crystal; space group; system; method; remark; result
reaction Rh(hfac)(CO)2* → Rh(CO)2* + hfac* on Rh(111) precovered with 2.5 I per nm²; -; 1.57 nm² cell, hfac: hexafluoroacetylacetonate; r2SCAN+rVV10//rev-vdW-DF2; "the same calculation in rev-vdW-DF2 missed its lab check on clean surfaces' barriers; the barrier may be too high, as the path starts above the reactants' lowest state; the slab's lower magnetic state isn't used"; "energy barrier for the surface reaction from the adsorbed initial state 1.18 eV; ETS − E(gas-phase reactant) -2.94 eV"
thermal ALD of Cu on Cu(111) from Cu(P(CH3)3)(acac), then CH3CH2I, then H2; -; doses: 10 Pa for 2 s then 100 Pa for 10 s then 100 Pa for 10 s, with 5 s purges, acac: acetylacetonate; a mean-field microkinetic model on optB88-vdW//rev-vdW-DF2 (worse than guessing on published processes); "this model missed its lab check; the model has no sink for the precursor's carbon, so any that stays limits growth; unlimited, CVD-like growth from an endless supply of gas, with solid C favoured"; net number of Cu atoms deposited per unit area per cycle at 400 °C 140 atoms/nm²
amorphous In-Ga oxide (In:Ga = 1:5); -; "O atom (bonded to 2 In and 2 Ga; 3.27 Å from the defect) at an O vacancy holding one H (charge -1; as H on metal; the missing O was bonded to 3 Ga; nearest metals Ga at 1.7 Å, Ga at 1.8 Å, Ga at 2.2 Å, In at 3.2 Å and Ga at 3.4 Å)"; LAK on r2SCAN geometries; "such values missed their lab check; a learned potential made the glass; metals trap two of the electrons, and in HSE06 such forms are almost never as stable as charge +1"; oxygen-17 quadrupolar coupling C_Q 1.00 MHz
bare α-Al2O3(1-102); -; "C atom (in C5H7O2; bonded to O and 2 C; one of 2 alike) of reacted acetylacetone (enol) (split into C5H7O2 (on Al) and H (on O)), coverage 0.82 per nm²"; PBEsol ΔSCF on r2SCAN+rVV10 geometries; "not checked against measurements; other products may be lower; less sure, as electrons probably drifted into a level that the hole pulls down"; ΔEB(C 1s) relative to C bonded to O and 2 C in the free Hacac molecule, C–O 1.25 Å, C–C 1.43–1.50 Å -0.61 eV
CF4 adsorbed at the hydroxylated (111) facet of bixbyite-structured In2O3 bearing 3.4 bridging OH groups per nm²; -; coverage 0.56 per nm², intact; r2SCAN+rVV10; -; "Q_Bader(adsorbate), net -0.03 e; change in vacuum level on adsorption -0.07 eV"
gas-phase dissociative ionization e⁻ + In(SiMe3)Cl2 → In(SiMe3)Cl⁺ (rearranged) + Cl + 2 e⁻; -; -; CCSD(T)//ωB97X-D3(BJ); not checked against measurements; thermochemical reaction threshold ΔE(0 K) 8.86 eV
cubic zinc-blende GaN with 4.17% of the cations substituted by Sr and 4.17% by Sn; -; stress-free, one quasi-random Ga44Sr2Sn2N48 cell; r2SCAN+rVV10; -; "effective coordination number of nitrogen 3.9; mean bond distance of N to its bonded neighbours 1.956 Å"
amorphous phase of In-Ga-Zn-O with 1:2:1 cation stoichiometry; -; "O atom (neighbours Ga at 1.86 Å (which has 4 O), Ga at 1.87 Å (5 O), Zn at 2.13 Å (4 O), In at 2.57 Å (7 O); 2.49 Å from the defect) at interstitial H (charge -1; as H on metal; nearest metals Zn at 1.7 Å, Ga at 1.9 Å, Zn at 2.4 Å, Ga at 2.5 Å and In at 3.4 Å)"; LAK on r2SCAN geometries; "such values missed their lab check; a learned potential made the glass; usually not the lowest form at this charge"; "oxygen-17 quadrupolar coupling C_Q 2.68 MHz; ηQ 0.72"
outward F diffusion at Ir(111); -; the most weakly bound atom of an adsorbed layer of 10.3 F atoms/nm² (6 per cell), with the others left on the surface, from its most stable site 2.15 to 4.3 Å deep to that on the surface; r2SCAN+rVV10 on rescaled rev-vdW-DF2 geometries; "not checked against measurements; the saddle leads to a state with a displaced host atom; not the effective barrier, as the route passes a lower minimum that would trap the atom"; energy of the saddle point relative to the starting site, without zero-point energy 0.04 eV
amorphous InGaZnO4 (cooled at 3 K/ps); -; "Ga atom (with a share of the trapped electrons; neighbours O at 1.89, 1.89 and 1.99 Å; nearest metal Zn at 2.50 Å; 1.43 Å from the defect) at an O vacancy with one H 2.4 Å away (charge -1; as H on metal; the missing O was bonded to 2 Ga and 1 Zn; the metals nearest to the vacant site are Zn at 1.4 Å, Ga at 1.4 Å, Ga at 2.0 Å, Zn at 3.4 Å and Zn at 3.7 Å)"; DFT-r2SCAN; "such values missed their lab check; a learned potential made the glass; it may ionize in a larger cell; metals trap two of the electrons, and in HSE06 such forms are almost never as stable as charge +1"; "⁷¹Ga C_Q -23.8 MHz; ηQ 0.74"
one Ne atom on free-standing monolayer 1H-WS2 with a vacancy of one W and three of its S neighbours (cut from the upper face); -; in its physisorption well on the way out below; HSE06-D3(BJ) on r2SCAN+rVV10 geometries; the defect has reconstructed, with an atom moved to another site; computed occupied–unoccupied gap at the Brillouin-zone centre (77-atom periodic sheet) 1.39 eV
clean (110) surface of tungsten; -; band of the umbrella of CH3 bonded to Si (one mode per cell) at the reacting site after the step SiMe3(NMe2) → SiMe3* + NMe2*, 1.1 nm² cell; r2SCAN+rVV10; "not checked against measurements; the product may have lower forms"; infrared intensity per cell for polarization perpendicular to the surface 1.2 km/mol
CH3NC(CH2)N* → CH2CN* + CH3N* on Al-terminated NiAl(100); -; -; r2SCAN+rVV10//rev-vdW-DF2; the same calculation in rev-vdW-DF2 missed its lab check; energy barrier for the surface reaction from the adsorbed initial state 1.26 eV
ZrSiO4; I41/amd; F on O's site next to F on O's site, charge +1, spin 1/2, about C2 symmetry, nucleus: O with 1 Si at 1.63 Å and 2 Zr at 2.16 to 2.24 Å, 2.24 Å from the atom with the most spin, mean of 2 alike; DFT-HSE06; this charge is never the stable one; "¹⁷O isotropic hyperfine coupling constant 1.46 MHz; anisotropic part b of the ¹⁷O hyperfine interaction (A∥ = a_iso + 2b) -0.68 MHz; CQ(¹⁷O) -3.09 MHz; quadrupolar asymmetry parameter ηQ 0.53; spin density integrated over the atom's Voronoi cell 0.009 electrons; integrated p spin density inside the atomic PAW sphere -0.001 electrons"
TiN(100) (clean surface); -; "O atom (bonded to C and Si, and to Ti of the surface; O-C 1.41 Å, O-Si 1.83 Å, O-surface Ti 2.07 Å; one of 2 alike) of intact adsorbed Si(nPr)(OMe)3, coverage 0.56 per nm²"; r2SCAN ΔSCF on r2SCAN+rVV10 geometries; "its lab check passed, but had no case like this; the hole is probably overscreened in this small cell"; O 1s binding energy (referenced to the Fermi level, calibrated to one measured line) 532.77 eV
(2×1) dimer reconstruction of silicon (100) bearing one chemisorbed hydrogen atom on each dimer atom; -; reaction Si-H* + In(acac)3 → Si-In(acac)2* + Hacac (ligand exchange on a hydrogen-ended surface), 1.18 nm² cell; rev-vdW-DF2//r2SCAN+rVV10; not checked against measurements; "E_ads before reaction (negative = bound) -0.79 eV; energy of reaction ΔEr (reactants and products both separated) -0.36 eV; energy change on going from infinitely separated reactants to surface-bound products, before any desorb -0.70 eV; energy cost of releasing the product molecule from the surface into the gas phase 0.33 eV"
amorphous phase of In-Ga-Zn-O with 1:3:2 cation stoichiometry; -; Ga atom (bonded to 4 O at 1.82 to 1.86 Å), defect-free, quenched sample 6; r2SCAN with semicore states; "such values missed their lab check; a learned potential made the glass"; ⁷¹Ga C_Q 24.9 MHz
O vacancy at the 180° domain wall on (010) in polar orthorhombic (Pca2₁) HfO2; -; with the tetragonal pattern kept and the polar layers in register, at -1% biaxial strain across the polar axis, charge 0, defect at (0.25, 0.25, 0.25) of the non-polar parent's cell, 4-fold O site, one defect per 53 Å² of wall; HSE06 on r2SCAN+rVV10 geometries; not checked against measurements; "defect binding energy at the domain wall, where positive values favour binding -0.002 eV; absolute energy difference between the two domains 0.001 eV"
Bi_1 on Al(111); -; unreacted with the surface; r2SCAN+rVV10; this method missed its lab check; atomic binding energy to the surface, referenced to the atom in vacuum (positive if bound) 2.85 eV
SiI3CH3 adsorbed on Si/Ti-terminated C54-TiSi2(131) (axes a < b < c); -; -; rev-vdW-DF2; "this method missed its lab check on binding energies; an adsorbate has partly split; some starts fell apart, so it may be short-lived"; "G_ads (harmonic), 10 Pa, 200 °C -1.46 eV; G_ads (harmonic), 10 Pa, 300 °C -1.21 eV; G_ads (harmonic), 10 Pa, 400 °C -0.95 eV"
clean Ta-terminated θ-TaN(0001); -; ordered monolayer of the phosphonic acid C18H39O3P (R-PO(OH)2 → RPO3H* + ½ H2, R = octadecyl), 3.36 molecules per nm², 1 per cell; rev-vdW-DF2; "this kind of calculation missed its lab check; such tilts were far too large; a packing that reacted further is lower, so the layer may not last"; chain tilt with respect to the substrate normal 53 deg
Ge(100)-(2×1), with one H on each dimer atom; -; etch step (*Ge)2(*GeH)Ge• + CCl4(g) → (*Ge)2(*GeH)GeCl + CCl3(g) (the dangling bond taking Cl from CCl4), 1.28 nm² cell; r2SCAN+rVV10; its k-points omit Γ, so the gap may be too wide; "pre-reaction highest occupied energy level of the slab with respect to vacuum -4.93 eV; position of the slab's lowest empty level prior to reaction, with the vacuum level set to zero -4.18 eV; slab HOMO energy vs. vacuum after reaction, with any gas-phase product removed -5.22 eV"
GaAs (111)A (clean, 2x2 reconstruction); -; neutral B atom on Ga's site, 1.66 nm² cell; r2SCAN+rVV10; -; "Bader partial charge on boron in the outermost atomic layer 0.09 e; third-layer B Bader charge 0.24 e; net Bader charge of the boron atom in the fifth atomic layer 0.25 e"
hafnium zirconate; Pc, monoclinic; La_{Zr}–V_{O} center, polar orthorhombic phase, Hf and Zr in alternate (001) planes, charge 0, spin 1/2, on the O site with 1 Hf and 2 Zr at a mean 2.11 Å, about C1 symmetry, nucleus: Zr with 6 O at 2.02 to 2.24 Å, 3.58 Å from the atom with the most spin; PBEsol on HSE06 geometries; "the isotropic part is numerically unsure by about 3 MHz; the isotropic part lacks core polarization"; ⁹¹Zr isotropic hyperfine coupling constant -40.1 MHz